DFT results

Task: estimate the r2SCAN+rVV10 result for a Hf atom (bonded to 4 N, and to O of the surface) of intact adsorbed Hf(NMe2)4 on Si0.5Ge0.5(100), with OH on each dimer's Si and H on its Ge, on alternate sides of the row (coverage 0.82 per nm²) (remark: one random arrangement of the alloy; at best metastable, as a reacted form is lower).
Answer: shortest Hf–N bond length 2.02 Å, maximum Hf–N bond length 2.30 Å, Hf(adsorbate)-O(surface) bond distance 2.19 Å and vertical position with respect to the top non-H surface atom prior to adsorption 2.1 Å

Q: What does DFT (r2SCAN) give for the 12 non-hydroxyl O atoms (those within 4 Å of the defect) at interstitial H (charge -1; as a hydroxyl; nearest metals In at 2.5 Å, In at 2.5 Å, Ga at 2.5 Å, Ga at 2.6 Å and In at 2.6 Å) in amorphous indium gallium oxide with an atomic In:Ga ratio of 1:2 (remark: not checked against measurements; a learned potential made the glass; metals trap two of the electrons, and in HSE06 such forms are almost never as stable as charge +1; without the cell's charged background, about 0.2 eV higher per unit of positive charge)?
A: The mean initial-state O 1s core-level shift (CLS) in binding energy vs. the same atoms without the defect is -0.13 eV.

Task: estimate the DFT (r2SCAN) result for an O atom (bonded to 2 In, 1 Ga and 1 Zn; to 1 In, 1 Ga and 1 Zn without the defect; 3.67 Å from the defect) at interstitial H (charge +1; as a hydroxyl; nearest metals Ga at 2.5 Å, In at 2.7 Å, Zn at 2.8 Å, Ga at 3.1 Å and In at 3.1 Å) in amorphous In-Ga-Zn-O (In:Ga:Zn = 3:2:1) (remark: not checked against measurements; a learned potential made the glass; includes a lasting rearrangement of the glass; without the cell's charged background, about 0.2 eV higher per unit of positive charge; with the core hole its sign may differ).
Answer: O 1s XPS binding energy shift (initial-state approximation) referenced to the mean of all O sites in the defect-free film 0.40 eV and initial-state oxygen 1s core-electron binding energy minus that of the same atom without the defect 0.90 eV

Q: What does DD-r2SCAN + one-dimensional multiphonon theory with HSE06 coupling give for a substitutional Ni impurity at the Ti site (Ni_Ti) in anatase (TiO2) (M_tot = 0 μ_B at q = 0, M_tot = 1 μ_B at q = -1) (remark: the same atoms are lower as another defect; the host also self-traps holes; other routes probably dominate; such values missed their lab check badly, and real capture can be far faster)?
A: The direct nonradiative multiphonon hole capture cross section at T = 300 K, initial charge state -1 is 1.2e-17 cm².

Q: What does r2SCAN on HSE06 geometries give for a pair made of a substitutional Al impurity at the Si site and a substitutional F impurity at the O site (Al_Si–F_O) in HfSiO4 (space group #141) (charge +1, spin 1/2, about C1 symmetry, nucleus: O with 1 Al at 1.79 Å and 2 Hf at 2.20 to 2.36 Å, with the most spin)?
A: The ¹⁷O C_Q is -10.1 MHz and the Voronoi atomic spin population ρ is 0.626 electrons.

Task: estimate the DFT (r2SCAN) result for a Zn interstitial defect (Zn_i) in tantalum nitride (Ta5N6) (space group #193) (remark: not checked against measurements; the ideal crystal is unstable in this method).
Answer: solution energy of Zn relative to bulk Zn 2.44 eV

Task: estimate the PBEsol at r2SCAN's lattice result for S on C's site next to Si on C's site in 4H-SiC (space group P63mc) (4H polytype, charge +2, C1 symmetry, local vibrational mode: the highest of 3, in a phonon gap) (remark: its lab check passed, but had no case like this).
Answer: harmonic wavenumber 671 1/cm

Task: estimate the rev-vdW-DF2 result for Ru(acac)2(CO)2 adsorbed on Ru(10-11) (acac: acetylacetonate) (remark: this method missed its lab check on binding energies).
Answer: Gibbs adsorption energy within the harmonic approximation at 200 °C and 10 Pa -2.96 eV, Gibbs adsorption energy within the harmonic approximation at 300 °C and 10 Pa -2.58 eV and Gibbs adsorption energy within the harmonic approximation at 400 °C and 10 Pa -2.21 eV

Task: estimate the r2SCAN+rVV10 result for the reaction OH* + MeOH → OMe* + H2O (surface group's replacement) on hydroxylated Y2O3(111) (bixbyite) with 3.1 μ-OH per nm² (1.94 nm² supercell) (remark: so low a frequency is only rough).
Answer: lower bound on the magnitude of the TS imaginary frequency 94 1/cm

Task: estimate the optB88-vdW//rev-vdW-DF2 result for atomic Ir adsorbed on Al/Ir-terminated IrAl(110) precovered with 5.9 AlCl per nm² (surface cell area 1.02 nm²) (remark: the same calculation in rev-vdW-DF2 missed its lab check on clean surfaces; an adsorbed state may be short-lived).
Answer: formation energy relative to the Ir bulk phase -0.63 eV and coverage-induced change in adsorption energy from the clean surface (positive if weaker) -2.19 eV

Task: estimate the rev-vdW-DF2 result for atomic oxygen on Rh(111) at a preadsorbed hfac coverage of 1.3 nm⁻² (1.57 nm² cell, hfac: hexafluoroacetylacetonate) (remark: this method missed its lab check on clean surfaces).
Answer: ΔE_f [H2O(g)/H2(g) reference] 0.26 eV

Task: estimate the DFT (r2SCAN) result for a Ga atom (bonded to 4 O; 3.53 Å from the defect) at interstitial H (charge -1; as H on metal; nearest metals In at 1.8 Å, In at 2.0 Å, In at 3.0 Å, In at 3.4 Å and Ga at 3.5 Å) in amorphous In-Ga oxide (In:Ga = 2:1) (remark: not checked against measurements; a learned potential made the glass; usually not the lowest form at this charge; includes a lasting rearrangement of the glass; without the cell's charged background, about 0.2 eV higher per unit of positive charge; with the core hole its sign may differ).
Answer: Ga 1s XPS binding energy shift (initial-state approximation) referenced to the mean of all Ga sites in the defect-free film -0.54 eV and initial-state gallium 1s core-electron binding energy minus that of the same atom without the defect -0.16 eV